Calculated properties

| Compound | Case | Method | Calculated widest DOS gap near the Fermi level E_F [eV] | Calculated HOMO-LUMO energy gap ΔE_HL [eV] | measured |
|---|---|---|---|---|---|
| cubic barium stannate | B-for-Sn substitution (B_Sn), 1-in-8 replacement | r2SCAN+rVV10 | 1.744 | 0.000 | undoped BaSnO3 (perovskite, Pm-3m): band gap 3.1 eV |